First-principles data

LDA run on La3Ga in P4/mmm finished: DOS near EF (about ±0.2 eV) = 1.254 states/eV per atom, average band velocity magnitude at EF = 3.536 10⁵ m/s
r2SCAN run on Cu8Sn in I4/mmm finished: DOS near EF (about ±0.2 eV) = 0.282 states/eV per atom, Voigt–Reuss–Hill shear modulus = 44.50 GPa, modulus of elasticity (Hill average) = 121.1 GPa, C11 = 228.2 GPa, C12 = 80.51 GPa, C13 = 126.2 GPa
LDA (VWN) run on Ti7Te in Fm-3m finished: DOS near EF (about ±0.2 eV) = 1.419 states/eV per atom
r2SCAN run on In4BiS3 in I4/mmm finished: DOS near EF (about ±0.2 eV) = 0.351 states/eV per atom
HSE06 run on Ta3WS6 in R3, +2.4% [11-20] uniaxial strain finished: DOS near EF (about ±0.2 eV) = 0.363 states/eV per atom
HSE06 run on YSc2As3 in I4/mmm, constrained to the YSc2Sb3 lattice finished: DOS near EF (about ±0.2 eV) = 0.045 states/eV per atom
vdW-DF3-opt1 run on ZrPt2S2Se4 in P3m1 finished: DOS near EF (about ±0.2 eV) = 0.135 states/eV per atom
WC run on Mg2ZnSnSe4 in Pmm2 finished: DOS near EF (about ±0.2 eV) = 0.114 states/eV per atom
PBEsol run on TiCrIrZn in F-43m, -1% uniaxial strain along [001] finished: DOS near EF (about ±0.2 eV) = 0.265 states/eV per atom, average band velocity magnitude at EF = 2.234 10⁵ m/s, spin polarization ratio near the Fermi energy = -68.66 %, largest local magnetic moment (spin contribution) = 2.804 Bohr magnetons, E_MCA (positive: easy axis, negative: easy plane) = -0.041 meV per atom, MCA energy density (+ easy axis, − easy plane) = -0.472 MJ/m³
LDA run on Cu2ZnSi2 in C2/m finished: DOS near EF (about ±0.2 eV) = 0.282 states/eV per atom
MS0 run on LaRuPb in P4/nmm finished: DOS near EF (about ±0.2 eV) = 0.899 states/eV per atom
LDA run on Ti2VS2Se4 in P3m1 finished: DOS near EF (about ±0.2 eV) = 0.499 states/eV per atom, spin polarization ratio near the Fermi energy = -22.71 %, largest local magnetic moment (spin contribution) = 0.360 Bohr magnetons
HSE12s run on Ba2Pd3SiZn4 in C222 finished: DOS near EF (about ±0.2 eV) = 0.302 states/eV per atom
PBEsol+U run on TbPdC2 in Amm2 finished: DOS near EF (about ±0.2 eV) = 0.298 states/eV per atom, average band velocity magnitude at EF = 4.006 10⁵ m/s, spin polarization ratio near the Fermi energy = 27.26 %, largest local magnetic moment (spin contribution) = 5.966 Bohr magnetons
r²SCAN+SOC run on Hg7Al in Fm-3m finished: DOS near EF (about ±0.2 eV) = 0.312 states/eV per atom
r2SCAN run on Cu2ZnGaTe4 in I-4, +1% strain along the [100] axis, no transverse cell relaxation finished: DOS near EF (about ±0.2 eV) = 0.453 states/eV per atom, energy relative to the unstrained structure = 0.778 meV per atom, uniaxial stress (+ tensile, − compressive) = 0.875 GPa
MS0 run on ordered Sn0.5Ge0.3Si0.2 in Imm2 finished: DOS near EF (about ±0.2 eV) = 0.048 states/eV per atom
rev-vdW-DF2 run on CrP2Se6 in R3 finished: DOS near EF (about ±0.2 eV) = 0.481 states/eV per atom, spin polarization ratio near the Fermi energy = 90.55 %, largest local magnetic moment (spin contribution) = 2.459 Bohr magnetons
r²SCAN+D3(BJ) run on AuSbO2 in R-3m, on the lattice of InSbO2 finished: DOS near EF (about ±0.2 eV) = 1.222 states/eV per atom, average band velocity magnitude at EF = 2.746 10⁵ m/s
optB86b-vdW run on Al4SnC2Se in P-6m2, constrained to the Sc4SnC2Se lattice finished: DOS near EF (about ±0.2 eV) = 0.203 states/eV per atom
TASK run on Ni5ZnAl2 in Cmmm finished: DOS near EF (about ±0.2 eV) = 0.261 states/eV per atom
rSCAN run on In2Se in Fmm2 finished: DOS near EF (about ±0.2 eV) = 0.237 states/eV per atom, average band velocity magnitude at EF = 6.996 10⁵ m/s
SOGGA11 run on CoWAs2 in P6_3/mmc finished: DOS near EF (about ±0.2 eV) = 0.569 states/eV per atom
PBEsol run on Ca2CoPO6 in Fm-3m finished: DOS near EF (about ±0.2 eV) = 0.358 states/eV per atom, spin polarization ratio near the Fermi energy = -98.39 %, Voigt–Reuss–Hill shear modulus = 99.36 GPa, modulus of elasticity (Hill average) = 253.7 GPa, C11 = 297.3 GPa, C12 = 135.7 GPa
LAK run on TaMoCo6 in P-6m2 finished: DOS near EF (about ±0.2 eV) = 0.873 states/eV per atom
SCAN+rVV10 run on Al in P6/mmm finished: DOS near EF (about ±0.2 eV) = 0.407 states/eV per atom, average band velocity magnitude at EF = 14.64 10⁵ m/s
HSEsol run on IrB in Cmcm, +1.5% isotropic strain within the (010) plane finished: DOS near EF (about ±0.2 eV) = 0.069 states/eV per atom, energy relative to the unstrained structure = 9.553 meV per atom, average of the two in-plane principal stresses (tension taken as positive) = 9.256 GPa
r2SCAN run on AgPdSn in F-43m, on the lattice of AgAuSn finished: DOS near EF (about ±0.2 eV) = 0.452 states/eV per atom, average band velocity magnitude at EF = 9.819 10⁵ m/s, Voigt–Reuss–Hill shear modulus = 6.91 GPa, modulus of elasticity (Hill average) = 19.98 GPa, C11 = 70.57 GPa, C12 = 58.10 GPa
rev-vdW-DF2 run on Sn2VSe5Te in P3m1 finished: DOS near EF (about ±0.2 eV) = 0.561 states/eV per atom, spin polarization ratio near the Fermi energy = 54.43 %, largest local magnetic moment (spin contribution) = 1.473 Bohr magnetons
PBEsol run on YCu4Al2 in I4/mmm, -3.6% biaxial strain in (001), no Poisson relaxation finished: DOS near EF (about ±0.2 eV) = 0.368 states/eV per atom, energy relative to the unstrained structure = 41.48 meV per atom, average of the two in-plane principal stresses (tension taken as positive) = -13.71 GPa
LDA run on Hf4ScGaN2 in P-6m2, +2% uniaxial strain along [1-100] finished: DOS near EF (about ±0.2 eV) = 0.567 states/eV per atom
vdW-DF-C09 run on SrPbZrVO6 in F-43m, constrained to the SrCaZrVO6 lattice finished: DOS near EF (about ±0.2 eV) = 0.321 states/eV per atom, spin polarization ratio near the Fermi energy = 86.91 %, largest local magnetic moment (spin contribution) = 0.862 Bohr magnetons